First-principles data

We ran PBE0-D3(BJ)//ωB97X-D3(BJ) on the ligand-exchange reaction SiH(CH3)2(N(CH3)2) + AlH3 → SiH2(CH3)(N(CH3)2) + AlH2(CH3) in the gas phase (remark: not checked against measurements) and found that its enthalpy of reaction at 298 K is 2.4 kJ/mol.
We ran r2SCAN-D4//ωB97X-D3(BJ) on the gas-phase abstraction ReCl5 + CH3 → ReCl4 + CH3Cl (remark: the same calculation in ωB97M-V missed its lab check on transition metals' reaction enthalpies; strong spin-orbit coupling is left out) and found that its enthalpy of reaction at 298 K is -55.9 kJ/mol.
We ran ωB97M-V//ωB97X-D3(BJ) on the gas-phase ligand exchange IrCl(CO)3 + Al(N(CH3)2)3 → Ir(N(CH3)2)(CO)3 + Al(N(CH3)2)2Cl (remark: not checked against measurements) and found that its enthalpy of reaction at 298 K is 20.4 kJ/mol, its reaction free energy ΔG at 100 °C and 1 bar is 16.7 kJ/mol, its reaction free energy ΔG at 200 °C and 1 bar is 15.7 kJ/mol, its reaction free energy ΔG at 300 °C and 1 bar is 14.8 kJ/mol and its reaction free energy ΔG at 400 °C and 1 bar is 13.8 kJ/mol.
When the gas-phase abstraction WH2Cp2 + Br → WHCp2 + HBr is calculated with PBE0-D3(BJ)//ωB97X-D3(BJ) (remark: the same calculation in ωB97M-V missed its lab check on transition metals' reaction enthalpies; strong spin-orbit coupling is left out), the enthalpy of reaction at 298 K is -61.4 kJ/mol.
We ran r2SCAN-D4//ωB97X-D3(BJ) on the protonolysis reaction Ga(C2H5)3 + CH3C(O)OH → Ga(CH3C(O)O)(C2H5)2 + C2H6 in the gas phase and found that its enthalpy of reaction at 298 K is -176.2 kJ/mol.
We ran r2SCAN-D4//ωB97X-D3(BJ) on Rh(Me-amd)(CO)2 + H2O → RhH(Me-amd)(OH)(CO)2 (oxidative addition, gas phase) (Me-amd: N,N'-dimethylacetamidinate) (remark: the same calculation in ωB97M-V missed its lab check on transition metals' reaction enthalpies; a species has a lower, rearranged form) and found that its enthalpy of reaction at 298 K is 66.6 kJ/mol.
We ran CCSD(T)//ωB97X-D3(BJ) on the gas-phase formation of Mo(NH2)4 and HCl from Mo(NH2)3Cl and NH3 by protonolysis (remark: the same calculation in ωB97M-V missed its lab check on transition metals' reaction enthalpies) and found that its enthalpy of reaction at 298 K is 82.4 kJ/mol.
We ran PW6B95-D3(BJ)//ωB97X-D3(BJ) on the metathesis reaction TaH2(CH3O)3 + BH3 → TaH3(CH3O)2 + BH2OCH3 in the gas phase (remark: not checked against measurements) and found that its enthalpy of reaction at 298 K is -14.4 kJ/mol.
When the gas-phase oxidative addition Ru(CH3)Cp(CO) + HBr → RuH(CH3)CpBr(CO) is calculated with r2SCAN-D4//ωB97X-D3(BJ) (remark: the same calculation in ωB97M-V missed its lab check on transition metals' reaction enthalpies; a species has a lower, rearranged form), the enthalpy of reaction at 298 K is -133.0 kJ/mol.
When the gas-phase formation of B(NH2)3 and HBr from BBr(NH2)2 and NH3 by protonolysis is calculated with PBE0-D3(BJ)//ωB97X-D3(BJ), the enthalpy of reaction at 298 K is 9.9 kJ/mol.
When the gas-phase insertion SiF4 + GeH2 → GeH2FSiF3 is calculated with PW6B95-D3(BJ)//ωB97X-D3(BJ), the enthalpy of reaction at 298 K is -62.2 kJ/mol.
We ran PW6B95-D3(BJ)//ωB97X-D3(BJ) on the gas-phase ligand exchange VOCl3 + (CH3)2NNH2 → VO(CH3N(CH3)NH)Cl2 + HCl (remark: the same calculation in ωB97M-V missed its lab check on transition metals' reaction enthalpies) and found that its enthalpy of reaction at 298 K is -34.6 kJ/mol.
We ran PBE0-D3(BJ)//ωB97X-D3(BJ) on the gas-phase insertion pathway from BCl3 + GeH2 to BCl2GeH2Cl and found that its enthalpy of reaction at 298 K is -157.0 kJ/mol.
When the gas-phase formation of Ta(NH2)2I3 and HI from Ta(NH2)I4 and NH3 by protonolysis is calculated with CCSD(T)//ωB97X-D3(BJ) (remark: the same calculation in ωB97M-V missed its lab check on transition metals' reaction enthalpies), the enthalpy of reaction at 298 K is 30.8 kJ/mol.
When the gas-phase abstraction SiH2I2 + NH2 → SiHI2 + NH3 is calculated with PW6B95-D3(BJ)//ωB97X-D3(BJ), the enthalpy of reaction at 298 K is -90.2 kJ/mol.
When Ti(CH3CH(CH3)O)4 + SiH4 → Ti(CH3CH(CH3)O)3(SiH3) + CH3CH(CH3)OH (silylation, gas phase) is calculated with PBE0-D3(BJ)//ωB97X-D3(BJ) (remark: not checked against measurements), the enthalpy of reaction at 298 K is 128.0 kJ/mol.
When the reaction WBr5(g) + SiH2Cl2(g) → W(SiHCl2)Br4(g) + HBr(g) is calculated with PW6B95-D3(BJ)//ωB97X-D3(BJ) (remark: not checked against measurements; strong spin-orbit coupling is left out; an atom bridges the metal and another atom in the product), the enthalpy of reaction at 298 K is 56.3 kJ/mol.
When the gas-phase reaction CpIn + N2H4 → In(NH2NH) + C5H6 is calculated with r2SCAN-D4//ωB97X-D3(BJ), the enthalpy of reaction at 298 K is 111.3 kJ/mol.
When the gas-phase formation of RhCl4F2 and HF from RhCl3F3 and HCl by protonolysis is calculated with r2SCAN-D4//ωB97X-D3(BJ) (remark: the same calculation in ωB97M-V missed its lab check on transition metals' reaction enthalpies; a ground state's spin is unsure; a species has a lower, rearranged form), the enthalpy of reaction at 298 K is -22.3 kJ/mol.
When the metathesis reaction SiH3OCH3 + AlH3 → SiH4 + AlH2(CH3O) in the gas phase is calculated with CCSD(T)//ωB97X-D3(BJ) (remark: not checked against measurements), the enthalpy of reaction at 298 K is -54.7 kJ/mol.
We ran CCSD(T)//ωB97X-D3(BJ) on the metathesis reaction BH2CH3 + SiH4 → BH3 + SiH3CH3 in the gas phase (remark: not checked against measurements) and found that its enthalpy of reaction at 298 K is 13.0 kJ/mol.
We ran r2SCAN-D4//ωB97X-D3(BJ) on the gas-phase formation of W(CH3)4F2 and CH4 from W(CH3)5F and HF by protonolysis (remark: the same calculation in ωB97M-V missed its lab check on transition metals' reaction enthalpies) and found that its enthalpy of reaction at 298 K is -168.5 kJ/mol.
When the gas-phase abstraction AlH(CH3)2 + O → AlH(CH2)(CH3) + OH is calculated with PBE0-D3(BJ)//ωB97X-D3(BJ), the enthalpy of reaction at 298 K is -23.7 kJ/mol.
When the abstraction reaction W(CH3)6 + Cl → W(CH2)(CH3)5 + HCl in the gas phase is calculated with ωB97M-V//ωB97X-D3(BJ) (remark: this method missed its lab check on transition metals' reaction enthalpies; a species has a lower, rearranged form), the enthalpy of reaction at 298 K is -25.8 kJ/mol, the reaction free energy ΔG at 100 °C and 1 bar is -42.9 kJ/mol, the reaction free energy ΔG at 200 °C and 1 bar is -47.2 kJ/mol, the reaction free energy ΔG at 300 °C and 1 bar is -51.6 kJ/mol and the reaction free energy ΔG at 400 °C and 1 bar is -55.9 kJ/mol.
When the protonolysis reaction InCl3 + HN(CH3)2 → In(N(CH3)2)Cl2 + HCl in the gas phase is calculated with ωB97M-V//ωB97X-D3(BJ), the enthalpy of reaction at 298 K is 86.6 kJ/mol, the reaction free energy ΔG at 100 °C and 1 bar is 92.3 kJ/mol, the reaction free energy ΔG at 200 °C and 1 bar is 94.3 kJ/mol, the reaction free energy ΔG at 300 °C and 1 bar is 96.2 kJ/mol and the reaction free energy ΔG at 400 °C and 1 bar is 98.1 kJ/mol.
When the gas-phase protolysis Ta(CH3)3Cl2 + HBr → Ta(CH3)3BrCl + HCl is calculated with PBE0-D3(BJ)//ωB97X-D3(BJ) (remark: the same calculation in ωB97M-V missed its lab check on transition metals' reaction enthalpies), the enthalpy of reaction at 298 K is 3.0 kJ/mol.
When the metathesis reaction WBr5 + Al(C2H5)3 → W(C2H5)Br4 + Al(C2H5)2Br in the gas phase is calculated with r2SCAN-D4//ωB97X-D3(BJ) (remark: not checked against measurements; strong spin-orbit coupling is left out), the enthalpy of reaction at 298 K is -87.5 kJ/mol.
When the gas-phase silylation Mo(CH2CHCH2)Cp(CO)2 + SiH2Cl2 → Mo(SiHCl2)Cp(CO)2 + CH3CHCH2 is calculated with r2SCAN-D4//ωB97X-D3(BJ) (remark: not checked against measurements; an atom bridges the metal and another atom in the product), the enthalpy of reaction at 298 K is 7.9 kJ/mol.
We ran PW6B95-D3(BJ)//ωB97X-D3(BJ) on Cu(iPr-amd) + O → Cu(CH3CH(CH2)NC(CH3)NCH(CH3)CH3) + OH in the gas phase (iPr-amd: N,N'-diisopropylacetamidinate) (remark: the same calculation in ωB97M-V missed its lab check on transition metals' reaction enthalpies) and found that its enthalpy of reaction at 298 K is -41.2 kJ/mol.
When the metathesis reaction PtF6 + SiH2Cl2 → PtHF5 + SiHCl2F in the gas phase is calculated with PBE0-D3(BJ)//ωB97X-D3(BJ) (remark: not checked against measurements; a species has a lower, rearranged form; strong spin-orbit coupling is left out), the enthalpy of reaction at 298 K is -237.1 kJ/mol.
We ran PBE0-D3(BJ)//ωB97X-D3(BJ) on the gas-phase oxidative-addition pathway from MoI4 + HI to MoHI5 (remark: the same calculation in ωB97M-V missed its lab check on transition metals' reaction enthalpies) and found that its enthalpy of reaction at 298 K is 80.9 kJ/mol.
We ran PBE0-D3(BJ)//ωB97X-D3(BJ) on the gas-phase oxidative-addition pathway from Pt(CH2CHCH2)2 + CH4 to PtH(CH2CHCH2)2(CH3) (remark: the same calculation in ωB97M-V missed its lab check on transition metals' reaction enthalpies; a species has a lower, rearranged form) and found that its enthalpy of reaction at 298 K is 111.5 kJ/mol.